Calculated properties

With DFT (r2SCAN), we obtain for Co at the Σ9 (114)[1-10] symmetric tilt grain boundary in bcc W (most stable site, one solute atom per 0.85 nm²) a distance from the Co solute to the nearest W atom of 2.49 Å, a q_Bader of the Co solute of -0.58 e, a Hirshfeld magnetic moment of the cobalt solute of 1.27 μ_B and a volume of the Voronoi polyhedron around the Co solute of 14.3 Å^3.